Calculated properties

[PET-OMat-S (machine-learned potential)] Cd5SSeTe3 (R3m), under biaxial strain of +4.5% in the (0001) plane, other dimensions fixed: strain energy = 32.87 meV per atom, mean in-plane stress (negative in compression) = 3.212 GPa
[DFT (r2SCAN)] Ba2HfSSeTe2 (Immm), (010) plane strained biaxially by -0.8%: strain energy = 1.502 meV per atom, mean in-plane stress (negative in compression) = -0.870 GPa
[GAM] Be4Cd2Se3Te3 (P3m1), (0001) plane strained biaxially by +2.4%: strain energy = 7.130 meV per atom, mean in-plane stress (negative in compression) = 1.994 GPa
[PET-OMat-S (machine-learned potential)] h-Al2Ti, (100) plane strained biaxially by +1.5%: strain energy = 4.147 meV per atom, mean in-plane stress (negative in compression) = 2.718 GPa
[SevenNet-0 (machine-learned potential)] Mg2Y3Sn (P-3m1), -2.4% biaxial strain in the (0001) plane: strain energy = 7.859 meV per atom, mean in-plane stress (negative in compression) = -1.989 GPa
[PET-OMat-S (machine-learned potential)] GaNOZn (Pca21), +1.5% strain applied along the [100] axis: strain energy = 1.656 meV per atom, uniaxial stress (tension positive) = 2.952 GPa
[PET-OMAD-S (machine-learned potential)] CsCl-type caesium bromide (Pm-3m), (110) plane strained biaxially by -2.4%: strain energy = 4.653 meV per atom, mean in-plane stress (negative in compression) = -0.873 GPa
[PET-OMAD-S (machine-learned potential)] GaIn3PdSr (Cm), -0.5% strain applied along the [010] axis: strain energy = 0.092 meV per atom, uniaxial stress (tension positive) = -0.248 GPa
[DFT (PBEsol)] Hf2MgNi9 (P4/mmm), under biaxial strain of +2.4% in the (001) plane, other dimensions fixed (remark: doubtful): strain energy = 16.16 meV per atom
[SevenNet-0+D3(BJ) (machine-learned potential)] HfZr3Se12 (Cm), +3% uniaxial strain along [010], other dimensions held: strain energy = 5.345 meV per atom, uniaxial stress (tension positive) = 2.450 GPa
[DFT (PBEsol)] Hg4Se3Te (R3m), +1% biaxial strain in the (0001) plane: strain energy = 1.496 meV per atom, mean in-plane stress (negative in compression) = 0.804 GPa
[MACE-MPA-0 (machine-learned potential)] Ag2Ba2InS2Se4Y (C2/m), -0.75% strain applied along the [100] axis: strain energy = 0.225 meV per atom, uniaxial stress (tension positive) = -0.362 GPa
[PET-MAD-S 1.6 (machine-learned potential)] CoTaTi (Fmmm), under biaxial strain of +4.5% in the (010) plane, other dimensions fixed: strain energy = 60.85 meV per atom, mean in-plane stress (negative in compression) = 13.54 GPa
[PET-MAD-S 1.6+D3(BJ) (machine-learned potential)] S4SeTe3W4 (Cm), -2.4% strain along the [010] axis, no transverse cell relaxation: strain energy = 7.396 meV per atom, uniaxial stress (tension positive) = -4.893 GPa
[EAM (force field)] Ag3Cu3Ti2 (Pmm2), (001) plane strained biaxially by +1.2%: strain energy = 2.110 meV per atom, mean in-plane stress (negative in compression) = 1.767 GPa
[SevenNet-0 (machine-learned potential)] Ag3CuS2 (I41/a), +0.8% biaxial strain in the (001) plane: strain energy = 0.290 meV per atom, mean in-plane stress (negative in compression) = 0.297 GPa
[MACE-MPA-0 (machine-learned potential)] Ir5Mn2Rh5 (Pmmm), applied [010]–[100] shear of +4.5%: strain energy = 16.91 meV per atom, stress in shear = 8.496 GPa
[PET-OMAD-S+D3(BJ) (machine-learned potential)] O1-nickel(IV) oxide (P-3m1), +0.8% strain applied along the [1-100] axis: strain energy = 0.542 meV per atom, uniaxial stress (tension positive) = 2.303 GPa
[DFT (r2SCAN)] AgIn3NiRh (Amm2), (001) plane strained biaxially by +2% (remark: doubtful): strain energy = 7.560 meV per atom
[PET-OMat-S (machine-learned potential)] CaIrSn2 (Cmcm), applied [010]–[001] shear of +1.5%: strain energy = 0.507 meV per atom, stress in shear = 0.467 GPa